Calculations on Y$_{3}$Cu$_{2}$Ag [P4/mmm] with PET-MAD-S 1.6 (machine-learned potential) yield a formation energy from the elements of -0.26 eV per atom.
Calculations on CsHI$_{2}$ [I4/mcm] with PBEsol+D3(BJ) yield a hole conductivity effective mass (directional harmonic mean) of 0.724 m₀.
Calculations on t-zirconia with DD-RSH-CAM+SOC yield a theoretical bandgap energy of 6.80 eV. In the lab, it shows a band gap of 5.8 eV (tetragonal).
With PET-MAD-S 1.6 (machine-learned potential), we obtain for gallium niobate [I4$_{1}$md] a C44 of 94.59 GPa, a ν$_{H}$ of 0.303, a longitudinal acoustic velocity (polycrystalline average) of 7.719 km/s, a transverse sound velocity v$_{t}$ of the polycrystalline aggregate of 4.103 km/s and a Debye temperature derived from elastic moduli of 616.1 K.
Calculations on VGaF$_{6}$ [R$\bar{3}$] (+2.25% biaxial strain parallel to (0001)) with HSE12s yield a V/N of 13.2 Å³ per atom.
Calculations on KMg$_{4}$SbBi$_{2}$ [P4/mmm] with r2SCAN (remark: doubtful: two programs disagree under PBEsol) yield a one-third of the trace of the high-frequency dielectric tensor of 8.976 and a directionally averaged long-wavelength refractive index of 2.996.
Calculations on Ca$_{4}$SnPbTe$_{6}$ [C2/m] with HSE06 yield a formation energy from the elements of -1.34 eV per atom.
Calculations on SrCa5P3At3 [Cm] (at 4.5 GPa) with r2SCAN yield a distance from P to its farthest first-shell neighbor of 2.920 angstrom and a volumetric strain of -10.03 %.
Calculations on SbLaO3 [R3m] with HSE06 (remark: doubtful) yield a hole conductivity effective mass (directional harmonic mean) of 3.195 m₀.
With r2SCAN, we obtain for HgZnSi$_{2}$P$_{4}$ [I$\bar{4}$] a hole conductivity effective mass (directional harmonic mean) of 0.470 m₀.
Calculations on MgCd2Hg2Te5 [Imm2] with r2SCAN yield a density of 6.102 g/cm3, a mean NN distance of 2.828 angstrom, a length of lattice vector a of 4.642 angstrom, a b-axis lattice constant of 4.643 angstrom, a c-axis lattice parameter of 32.53 angstrom and an average of the 4 shortest interatomic distances from the Te site of 2.835 angstrom.
With r2SCAN, we obtain for Ga$_{2}$AlAsSb$_{2}$ [P3m1] a formation energy from the elements of -0.28 eV per atom.
With MS2, we obtain for Al4SiC4 [P63mc] (+3% uniaxial strain along [1-100], other dimensions held) an E$_{strain}$ of 11.00 meV atom⁻¹ and a σ$_{uniaxial}$ (tensile > 0) of 10.36 GPa.
Calculations on Hf$_{3}$Al$_{4}$B$_{2}$ [R32] with HSE06 yield a theoretical bandgap energy of 0.00 eV.
Calculations on In$_{6}$NP$_{4}$As [R3] (-1% biaxial strain parallel to (0001)) with SevenNet-l3i5+D3(BJ) (machine-learned potential) yield a lowest zone-center optical phonon frequency (negative if imaginary) of 56.60 1/cm.
With PBEsol, we obtain for Cd$_{4}$SSe$_{2}$Te [Cm] a formation energy from the elements of -0.53 eV per atom.
With HSE06, we obtain for Ga$_{2}$AlPAs$_{2}$ [P3m1] (external pressure of 4 GPa) a theoretical bandgap energy of 1.85 eV.
Calculations on YGaH$_{6}$ [R$\bar{3}$m] with rVV10 yield a lowest zone-center optical phonon frequency (negative if imaginary) of -473.4 1/cm.
With r2SCAN, we obtain for In$_{3}$Ga$_{2}$As$_{5}$ [Imm2] a max. Γ phonon freq. (computed cell) of 251.8 1/cm.
With r2SCAN, we obtain for GeSb$_{2}$Se$_{2}$Te$_{2}$ [R$\bar{3}$m] (+2% biaxial strain parallel to (10$\bar{1}$0)) a length of lattice vector a of 4.126 angstrom, a c-axis lattice parameter of 39.17 angstrom, a density of 6.182 g/cm3, a mean NN distance of 2.900 angstrom, a shortest Se–X distance (X in the first shell) of 2.805 angstrom and a distance from Se to its farthest first-shell neighbor of 3.173 angstrom.
Calculations on Y$_{3}$Au$_{2}$ [Cmmm] (lattice parameters set to Y$_{3}$Cu$_{2}$ values) with HSE06 yield a mean density of states in a window of roughly ±0.2 eV centred on E$_{F}$ of 0.578 states/eV per atom.
With r2SCAN, we obtain for MoP2 [Cmc21] a V/N of 14.8 Å³ per atom.
Calculations on Hf$_{4}$TaW$_{3}$Si$_{4}$ [I$\bar{4}$2m] with MACE-MPA-0 (machine-learned potential) yield a V/N of 17.2 Å³ per atom.
Calculations on GaAl2PAs2 [P3m1] (-1.2% biaxial strain in the (0001) plane) with PBEsol+D3 yield a V/N of 21.4 Å³ per atom.